Computed values

| Formula | System | Functional | Remark | Result |
|---|---|---|---|---|
| bare TiN(100) | reaction Ru(tmm)(CO)3 → Ru(tmm)(CO)2* + CO* (Ru(tmm)(CO)3 = tricarbonyl(trimethylenemethane)ruthenium) at a full inhibitor layer of thiophene (bound by thiophene → C4H3S* + ½ H2; 3.9 per nm²), 1.78 nm² cell | rev-vdW-DF2//r²SCAN+rVV10 | not checked against measurements; other bonds change too | reaction energy (from the separated reactants to the adsorbed products) 1.04 eV |
| the reaction Ir(C2H4)2(acac)(g) + 3/2 HCHO(g) → Ir(s) + 7/2 C2H4(g) + 7/2 CO(g) + 2 H2(g) | acac: acetylacetonate | optB88-vdW//rev-vdW-DF2 | this method missed its lab check, putting depositions too far uphill | electronic reaction energy 3.68 eV; reaction free energy with each gas at 1 bar (200 °C) -1.66 eV; reaction free energy with each gas at 1 bar (300 °C) -2.62 eV; reaction free energy with each gas at 1 bar (400 °C) -3.57 eV |